Computed values

Q: What does r²SCAN+U give for CaFeF4 in I4/mcm (remark: has imaginary modes)?
A: The largest imaginary phonon frequency is -74 1/cm, the highest phonon frequency ω_max is 520 1/cm and the zone-center wavenumber νLO of the highest longitudinal mode is 520 1/cm.

Task: estimate the r²SCAN+U result for dicalcium ferrite in Pbam (remark: has imaginary modes).
Answer: largest imaginary phonon frequency -82 1/cm and highest phonon frequency ω_max 718 1/cm

Q: What does r2SCAN give for Y3Pt2Ga9 in Immm (remark: has imaginary modes)?
A: The largest imaginary phonon frequency is -38 1/cm and the highest phonon frequency ω_max is 256 1/cm.

Task: estimate the r2SCAN result for Cs2RbBiF6 in Fm-3m (remark: has imaginary modes).
Answer: largest imaginary phonon frequency -77 1/cm and highest phonon frequency ω_max 469 1/cm

Task: estimate the r2SCAN result for AlV4S8 in F-43m (remark: has imaginary modes).
Answer: largest imaginary phonon frequency -49 1/cm and highest phonon frequency ω_max 465 1/cm

Q: What does r2SCAN give for RbK2Gd(PO4)2 in P-3m1 (remark: has imaginary modes)?
A: The largest imaginary phonon frequency is -48 1/cm, the highest phonon frequency ω_max is 1198 1/cm and the zone-center wavenumber νLO of the highest longitudinal mode is 1194 1/cm.

Task: estimate the r²SCAN+rVV10 result for TeSeO4 in Pmmn (remark: has imaginary modes).
Answer: largest imaginary phonon frequency -90 1/cm, highest phonon frequency ω_max 837 1/cm and zone-center wavenumber νLO of the highest longitudinal mode 825 1/cm

Q: What does r²SCAN+U give for SnWF5 in C2/c (remark: has imaginary modes)?
A: The largest imaginary phonon frequency is -76 1/cm and the highest phonon frequency ω_max is 575 1/cm.